Calculated properties

compound, symmetry, system, method, remark, result, lab value
Hf2Nb4C5, C2, -, PBE, -, mean interatomic distance between carbon and its 6 nearest neighbouring atoms 2.247 Å, -
ZrSSe, #160, "sheet, 3-layer-thick film", LDA, -, cleavage energy 0.28 J m⁻², -
monoclinic HfO2, P21/c, "(010) surface, 5.2 Å film", PBEsol, -, E_vac − E_CBM 1.85 eV, HfO2 (phase not stated): electron affinity = 2.5 eV
HfTiSi2(010) surface, #11, film thickness 7.3 Å, PBE, -, workfunction 3.77 eV, -
spinel zinc indate, -, -, LDA, -, calculated max. energy gap near EF 1.291 eV; calculated gap between the highest occupied and lowest unoccupied levels 1.291 eV, -
ThPdSn, #216, -, PBE0, -, calculated max. energy gap near EF 1.205 eV; calculated gap between the highest occupied and lowest unoccupied levels 1.205 eV, -
Si2CGe, #156, -, GFN1-xTB (tight binding), -, mean density of states in a window of roughly ±0.4 eV centred on EF 0.078 states/eV per atom, -
beta-tin-type indium monoantimonide, #119, "neutral In vacancy defect, cell size N_atoms = 32", PBEsol, -, mean outward relaxation of the nearest neighbours around the defect -0.090 Å; largest displacement magnitude among host-lattice atoms 0.255 Å, -
caesium aluminate, #141, "Hg-on-Al substitution, -1% biaxial strain in the (001) plane, 1/8 doping", PET-OMat-S (machine-learned potential), -, substitutional energy 8.98 eV, -
Ga4AlAs5(100) surface, #82, film thickness 9.0 Å, PBE+D4, -, ionization potential (IP) 4.87 eV, -
Si3GeSn2, #44, -, PET-OMat-S (machine-learned potential), -, GH 28.81 GPa; Young's modulus (Voigt–Reuss–Hill average) 74.16 GPa; ν_VRH 0.287; HV (empirical estimate) 4.351 GPa; longitudinal acoustic velocity (polycrystalline average) 4.758 km s⁻¹; polycrystalline transverse sound velocity 2.600 km s⁻¹, -
IrPt, R-3m, "(10-10) surface, 6.3 Å film", LDA, -, mean density of states in a window of roughly ±0.2 eV centred on EF 1.391 states/eV per atom, -
TiTaAl4, Amm2, "(010) surface, 7.7 Å film", optB88-vdW, -, workfunction 4.59 eV, -
Re2Cr, #164, -, PW91, doubtful, average electron speed at the Fermi level 4.296 10⁵ m/s, -
Sr3P4, #9, "S-on-P substitution (8-fold site), 1 out of 16", PBE, doubtful, net spin magnetization integrated over the cell 0.340 Bohr magnetons; largest atomic spin magnetic moment 0.047 Bohr magnetons, -
AuScSSe, #156, "sheet, 2-layer-thick film", HSE06, doubtful, ionization potential (IP) 5.46 eV, -
Pt2CdSn, #187, -, PET-OMAD-S (machine-learned potential), without LO-TO splitting, highest-frequency Γ mode without LO–TO splitting 167 cm-1, -
Ti3Mo3Co7, #160, -, PBEsol, -, unit cell dimension a 4.684 Å; c-axis lattice parameter 25.22 Å, -
Y4NiPt3Sb4, #215, -, PBE, -, atomic volume 23.5 A^3/atom, -
Na2BrF, P4/mmm, -, vdW-DF-cx, -, bulk modulus 27 GPa, -
PbBi2Se4, R-3m, "sheet, 2 layers", r2SCAN+rVV10, -, hole effective mass (harmonic mean over directions) 0.511 m₀, -
Fe2AsI, P-6m2, -, MACE-MPA-0 (machine-learned potential), -, E_form 0.15 eV/atom, -
InGaBiI(10-10) surface, #186, film thickness 8.8 Å, PBE, -, avg. NN distance rNN 2.953 Å; vertical distance between the film's topmost and bottommost nuclei 7.197 Å; smallest interatomic separation 2.829 Å, -
Hf2N2O, C2/c, "(001) surface, 4.8 Å film", PBE0@PBE, -, ionization potential (IP) 3.70 eV, -
CdZnAsPS6, P1, -, rev-vdW-DF2, -, hole effective mass (harmonic mean over directions) 0.882 m₀, -
LiSr3AsO6, #167, -, PBEsol, -, elastic tensor component C33 194.7 GPa; elastic tensor component C44 47.52 GPa; highest phonon frequency at q = 0 for the cell used in the calculation 648.0 cm-1; ν_VRH 0.268; longitudinal acoustic velocity (polycrystalline average) 6.056 km s⁻¹; polycrystalline transverse sound velocity 3.409 km s⁻¹, -
NaLiMgMn3O8, R3m, -, PET-OMat-S (machine-learned potential), -, atomic volume 11.0 A^3/atom, -
RbAlHf2SO5, #47, -, SevenNet-l3i5+D3(BJ) (machine-learned potential), doubtful: the cell and its end members may not have kept one structure, RbAlHf2O6–RbAlHf2S6 mixing energy (P4/mmm endmembers as reference) 143.1 meV per atom, -
CuIrO3, #167, -, WC, -, mean density of states in a window of roughly ±0.4 eV centred on EF 0.754 states/eV per atom, -
elemental silicon, #164, "neutral vacancy, cell size N_atoms = 36", HSEsol, -, net spin magnetization integrated over the cell 2 Bohr magnetons; largest atomic spin magnetic moment 0.197 Bohr magnetons, -
Nb2WVO8(010) surface, #35, film thickness 10.2 Å, revPBE, not the ground state, calculated Eg 0.00 eV, -
TaNbB2, Amm2, "(010) surface, 8.2 Å film", PBEsol, -, E_surf 4.36 J m⁻², -